Calculated properties

| compound | space group | functional | result |
|---|---|---|---|
| NiSbTe | #31 | r²SCAN | abs. cross section per particle volume (small sphere in water, 400–700 nm) 12 μm²/μm³; abs. cross section per particle volume (small sphere in water, 700–1350 nm) 5.3 μm²/μm³ |
| Ca3PdBi3 | #12 | r²SCAN+rVV10 | resistivity–mean free path product along the worst axis 96.4 ×10⁻¹⁶ Ω m² |
| K4Np3MoO12 | #12 | r²SCAN+U | energy above the convex hull 123 meV per atom; crystallographic density D_x 6.44 g/cm3 |
| LiCuThS3 | Cmcm | r²SCAN with spin–orbit coupling | energy separation of the spin-split valence bands 0.00 meV; k-linear spin-splitting coefficient of the valence band 0.00 eV Å; conduction-band spin splitting 0.00 meV; conduction band spin splitting parameter α_c 0.00 eV Å |
| Ba2AgIn | #123 | r²SCAN | plasma energy ħω_p 3.38 eV; Fermi velocity v_F (rms) 4.65 ×10⁵ m/s; ρ·λ 22.3 ×10⁻¹⁶ Ω m²; minimum unscreened plasma frequency 2.02 eV; maximum plasma frequency 3.88 eV; ρλ along the most favorable axis 17.1 ×10⁻¹⁶ Ω m² |
| CsKMn2Cl6 | C2/c | r²SCAN+U+rVV10 | electron band mass 0.62 m_e |
| Mg2PaN3 | #71 | r²SCAN with spin–orbit coupling | energy separation of the spin-split valence bands 0.00 meV; k-linear spin-splitting coefficient of the valence band 0.00 eV Å; conduction-band spin splitting 0.00 meV; conduction band spin splitting parameter α_c 0.00 eV Å |
| LiBaYBr6 | P-31c | r²SCAN+rVV10 | computed smallest direct gap 4.85 eV |
| Ni3Rh3Ga2 | #47 | r²SCAN | plasma energy ħω_p 2.06 eV; Fermi velocity v_F (rms) 1.69 ×10⁵ m/s; ρ·λ 23.8 ×10⁻¹⁶ Ω m²; minimum unscreened plasma frequency 1.51 eV; maximum plasma frequency 2.38 eV; ρλ along the most favorable axis 19.0 ×10⁻¹⁶ Ω m² |
| Tl2PaBr6 | P21/c | r²SCAN+rVV10 | energy offset ΔE to the next same-spin valence band 0.00 eV; energy spacing ΔE between the α- and β-spin valence-band tops 2.01 eV |
| Sr4CoTiO8 | #65 | HSE06 | largest sphere-integrated Co moment magnitude 0.99 Bohr magnetons |
| Pd3VTe4 | #160 | r²SCAN+rVV10 | real part of the relative permittivity at 633 nm 3.4; imaginary relative permittivity (2nk) at 633 nm 13 |